DFT results

* an SnS-type monolayer of SnS, at -1% biaxial strain, in a form with no polar shift, on the polar form's lattice: DFT (PBEsol) (remark: not checked against measurements) E − E_polar 0.18 meV per 4-atom cell
* monolayer GeS (SnS type), at +2% strain along the zigzag axis with the other axis held, in a form with the cell's two metals shifted opposite ways, on the polar form's lattice: r²SCAN+rVV10 (remark: not checked against measurements) E − E_polar 239.80 meV per 4-atom cell
* an SnS-type monolayer of SnSe, at +2% strain along the zigzag axis with the other axis held, in a form with the polar displacement turned along the zigzag axis, on the polar form's lattice: DFT (r2SCAN) (remark: not checked against measurements) E − E_polar 129.63 meV per 4-atom cell
* monolayer GeSe (SnS type), in a form with the polar displacement turned along the zigzag axis, on the polar form's lattice: DFT (PBEsol) (remark: not checked against measurements) E − E_polar 23.16 meV per 4-atom cell
* monolayer SnTe (SnS type), biaxially strained by +4%, polar distortion removed, polar-phase cell retained: DFT (PBEsol) (remark: not checked against measurements) E − E_polar 19.47 meV per 4-atom cell